Simulation summary

- BaPd2As2 (I4/mmm): DFT-r2SCAN ρ 7.82 g/cm3, energy above the convex hull of competing phases -15 meV per atom, atomization energy per atom 4.05 eV per atom, DOS at the Fermi level 0.39 per eV per atom
- SmErRh2Ga4 (Amm2): DFT-r2SCAN V/N 18.2 Å³ per atom
- LaOS (Cmce): DFT-r2SCAN enthalpy of formation -2.90 eV per atom
- CdTe (dopant: Ag, doping density: 10^20.7/cm³, growth: 300 °C at anion share 0): r2SCAN (remark: in holes, at the solubility limit) log₁₀(doping limit/cm⁻³) 12.69